First-principles data

compound & space group & case & theory & result \\
\hline
orthorhombic RhPd6Pt2 & Immm & - & r2SCAN & average distance d_avg from Pd to the 12 nearest atoms 2.759 angstrom \\
cubic VCo3 & Pm-3m & substitutional Pt on the Co site (Pt_Co), site fraction 1/24 & PBEsol & mean density of states in a window of roughly ±0.4 eV centred on EF 0.970 states/eV per atom \\